Computed values

Within DFT-r2SCAN, Cu2TiSn (Pmmn) is found to have an ε′(633 nm) of 0.43 and an imaginary part of the dielectric function at 633 nm of 15.